Simulation summary

Q: What does EAM (force field) give for trigonal Co2Pt3Ni (space group P-3m1, no. 164)?
A: The lowest optical-branch frequency at the BZ center (negative for an imaginary mode) is 66.03 cm^-1.

Q: What does MACE-MPA-0 (machine-learned potential) give for monoclinic MgPt2Si2 (space group C2/m, no. 12)?
A: The lowest optical-branch frequency at the BZ center (negative for an imaginary mode) is 83.28 cm^-1.

Task: estimate the DFT-PBEsol result for tetragonal MgLaSn (space group P4/nmm, no. 129).
Answer: lowest optical-branch frequency at the BZ center (negative for an imaginary mode) 59.90 cm^-1

Task: estimate the SevenNet-l3i5 (machine-learned potential) result for trigonal PdTl2F6 (space group P-3m1, no. 164).
Answer: lowest optical-branch frequency at the BZ center (negative for an imaginary mode) 29.34 cm^-1

Q: What does DFT-PBEsol give for tetragonal BaAg4Sb2 (space group P42/mnm, no. 136)?
A: The lowest optical-branch frequency at the BZ center (negative for an imaginary mode) is 34.98 cm^-1.

Task: estimate the PET-MAD-S 1.6 (machine-learned potential) result for orthorhombic SrLaAu3 (space group Cmcm, no. 63).
Answer: lowest optical-branch frequency at the BZ center (negative for an imaginary mode) 27.93 cm^-1

Task: estimate the PET-OMat-S (machine-learned potential) result for CaAg2Se2 (space group P-3m1).
Answer: lowest optical-branch frequency at the BZ center (negative for an imaginary mode) 58.67 cm^-1

Q: What does DFT-PBEsol give for TaW2Mo (space group Immm)?
A: The lowest optical-branch frequency at the BZ center (negative for an imaginary mode) is 153.2 cm^-1.

Q: What does SevenNet-0 (machine-learned potential) give for trigonal AgAuPdSn (space group P3m1, no. 156)?
A: The lowest optical-branch frequency at the BZ center (negative for an imaginary mode) is 38.27 cm^-1.

Q: What does SevenNet-0 (machine-learned potential) give for tetragonal MnFe3PtNi3 (space group P4mm, no. 99)?
A: The lowest optical-branch frequency at the BZ center (negative for an imaginary mode) is 54.41 cm^-1.

Task: estimate the PET-MAD-S 1.6 (machine-learned potential) result for rhombohedral K4CdBi2 (space group R-3m, no. 166).
Answer: lowest optical-branch frequency at the BZ center (negative for an imaginary mode) 17.17 cm^-1

Q: What does PET-MAD-S 1.6 (machine-learned potential) give for FrPbSb (space group C2/m)?
A: The lowest optical-branch frequency at the BZ center (negative for an imaginary mode) is 27.24 cm^-1.

Task: estimate the DFT-PBEsol result for tetragonal PtPd3Au2 (space group P4/mmm, no. 123).
Answer: lowest optical-branch frequency at the BZ center (negative for an imaginary mode) 57.89 cm^-1

Task: estimate the rVV10 result for Hf2TaS4Se2 (space group C2/m).
Answer: lowest optical-branch frequency at the BZ center (negative for an imaginary mode) 55.26 cm^-1

Task: estimate the DFT-PBEsol result for tetragonal MgSc3In2 (space group P4/mmm, no. 123).
Answer: lowest optical-branch frequency at the BZ center (negative for an imaginary mode) 81.38 cm^-1

Q: What does DFT-PBEsol give for hexagonal Y3CuAl3Si2 (space group P-62m, no. 189)?
A: The lowest optical-branch frequency at the BZ center (negative for an imaginary mode) is 125.9 cm^-1.